Calculated properties

formula  symmetry  system  method  electron work function [eV]
L21 Co₂ZrAl  -  (100) facet, outermost layer 2 Co, subsurface ZrAl  r2SCAN meta-GGA  4.30
Ca₂Ag₃Au  Cm  (001) facet, outermost layer Ag, subsurface CaAg  r2SCAN meta-GGA  3.60
Y₁₀Ge₃Sb₃  P-62m  (10-11) facet, outermost layer half a layer of YGe, subsurface Y  r2SCAN meta-GGA  3.11
ZrNb₂C₂  Immm  (001) facet, outermost layer Zr, subsurface C  r2SCAN meta-GGA  2.99
MgMnPd6  I4mm  (114) surface, ending in MgMnPd6 over MgMnPd6  r2SCAN meta-GGA  4.67
PtPb₃Bi  P4₂/mnm  (210) facet, outermost layer half a layer of Pb, subsurface Bi, half a layer of Pb, Pt, Pb, Pb, Pb and 2 Pb  r²SCAN+rVV10  3.94
Ba₅Ti₄MoO₁₅  Cmmm  (010) facet, outermost layer half a layer of O, subsurface BaTiO, 2 O, BaTiO, 2 O and BaMoO  r2SCAN meta-GGA  4.14
BaAuP  P6₃/mmc  (0001) facet, outermost layer half a layer of Ba, subsurface AuP  r²SCAN+rVV10  1.82